{"formula": "Cd2SeS", "sg": "P3m1, no. 156", "case": "(2,2) superlattice", "xc": "r2SCAN", "average lattice thermal conductivity at room temperature [W/mK]": 7.140, "lattice thermal conductivity perpendicular to the c axis at room temperature [W/mK]": 7.529, "phonon thermal conductivity along the c-axis at room temperature [W/mK]": 6.360, "isotropic average of the lattice thermal conductivity tensor at room temperature in the absence of isotopic disorder [W/mK]": 7.354}
{"formula": "Zr3Cu3SiGe2", "sg": "P-62m", "xc": "HSE06", "calculated band gap [eV]": 0.00}